Pb2Sn2TeS2Se (Cm)
functional: WC
remark: doubtful: the gap is so narrow that the bands may be crossed or inverted
calculated band gap: 0.14 eV

MoN2 (P-6m2), at 8 GPa
functional: vdW-DF-cx
cell volume per atom: 9.2 Å³/atom

TiPtSi (F$\bar{4}$3m, cubic)
functional: PBEsol
lowest q = 0 optical phonon frequency ν$_{opt}$ (minus sign if imaginary): 257.2 1/cm
lattice thermal conductivity at 300 K, averaged over x, y and z: 31.19 W/m·K
average lattice thermal conductivity of the isotopically pure crystal at 300 K: 32.69 W/m·K

PtCd$_{2}$ (Cmcm, orthorhombic)
functional: HSE06
average DOS within approximately ±0.2 eV of the Fermi level: 0.279 states/eV per atom

V$_{2}$MoCr (F$\bar{4}$3m, cubic), (001) biaxial strain, ε$_{∥}$ = +3%, ε$_{⊥}$ = 0
functional: r²SCAN
mean NN distance: 2.635 Å
shortest center-to-vertex distance in the Cr coordination polyhedron: 2.635 Å
distance from chromium to the furthest atom in its first coordination sphere: 2.635 Å

ZrTiGeSi$_{3}$ (C2, monoclinic)
functional: PBEsol
remark: without LO-TO splitting
highest optical phonon frequency at Γ: 400 1/cm

magnesium metastannate (C2/m, monoclinic)
functional: HSE06+BSE
BSE refractive index at 589 nm: 1.957

Lu$_{4}$Au$_{3}$Li (P4/mmm, tetragonal)
functional: LDA
calculated band gap: 0.00 eV

BaScGeF (P4/nmm, tetragonal)
functional: HSE06
remark: doubtful
hole effective mass (harmonic mean over directions): 2.989 m_e

SrN3F (P21/m)
functional: PET-MAD-S 1.6+D3(BJ) (machine-learned potential)
remark: without LO-TO splitting
highest optical phonon frequency at Γ: 2175 1/cm

SrMgO$_{2}$ (P3$_{1}$21, trigonal)
functional: HSE06
calculated band gap: 4.81 eV

Sr3AsIBr2 (P4/mmm)
functional: HSE06
elastic stiffness coefficient c$_{13}$: 9.50 GPa
elastic stiffness coefficient c$_{33}$: 75.43 GPa
elastic stiffness coefficient c$_{44}$: 13.67 GPa
Poisson's ratio (Voigt–Reuss–Hill average): 0.239
polycrystalline longitudinal elastic wave velocity v$_{l}$: 3.676 km s⁻¹
polycrystalline transverse sound velocity: 2.154 km s⁻¹

L10 CoPt (P4/mmm), +1% uniaxial strain along [001]
functional: r²SCAN
mean lateral strain ε$_{lat}$: -0.283 %

Ca$_{4}$AuCu (I422, tetragonal), (001) in-plane biaxial strain of +1%
functional: SevenNet-0 (machine-learned potential)
remark: without LO-TO splitting
highest optical phonon frequency at Γ: 155 1/cm

MgGeAs2 (I-42d)
functional: PBEsol
lattice parameter along the a axis: 5.971 Å
c-axis length: 11.04 Å
density: 4.164 g/cm3
mean NN distance: 2.481 Å

Ba2AgCuAs2 (#187)
functional: HSE06
remark: without LO-TO splitting
highest optical phonon frequency at Γ: 182 1/cm

Sc$_{2}$MoAl$_{5}$ (I4mm, tetragonal)
functional: r²SCAN+rVV10
average DOS within approximately ±0.2 eV of the Fermi level: 0.431 states/eV per atom

HfRuCuSi$_{2}$ (I$\bar{4}$m2, tetragonal)
functional: TM
enthalpy of formation: -0.63 eV per atom

Al2TeSe4 (I4/m), -2% uniaxial strain along [110]
functional: r²SCAN
ΔE vs. the undeformed cell: 1.221 meV/atom
uniaxial tensile stress (negative in compression): -0.749 GPa

Heusler TiFe$_{2}$Sn, shear strain of +5.4% between the [001] and [110] directions
functional: HISS
calculated band gap: 1.80 eV

ScSbNi$_{2}$O$_{6}$ (R3, rhombohedral), (11$\bar{2}$0) in-plane biaxial strain of -0.5%
functional: PBEsol+DMFT
remark: not the ground state
maximum dynamically screened moment of a d shell in the paramagnetic state: 1.886 Bohr magnetons
maximum short-time (τ = 0) d-shell moment: 1.920 Bohr magnetons

Al$_{2}$Tl$_{2}$SSe$_{3}$ (P3m1, trigonal), (0001) in-plane biaxial strain of -2%
functional: r²SCAN+SOC
cell volume per atom: 22.4 Å³/atom

YSc3Ge4 (Cm)
functional: r²SCAN+SOC
calculated band gap: 0.00 eV

CoAg$_{3}$C$_{6}$P$_{6}$ (P$\bar{3}$1m, trigonal)
functional: LDA
remark: doubtful: it relaxed to a cell whose proportions differ from the given one's by over 8%
lowest q = 0 optical phonon frequency ν$_{opt}$ (minus sign if imaginary): -59.74 1/cm
average high-frequency dielectric constant: 10.22
static refractive index n(0) averaged over directions: 3.197